Computed values

1. Mg6Cd2Zn4Te3S9 [Pm]: GGA-PBEsol harmonic average of the effective mass of holes over crystal directions 0.396 mₑ, enthalpy of mixing ΔH_mix from the R3m end members Mg3CdZn2S6 and Mg3CdZn2Te6 68.93 meV atom⁻¹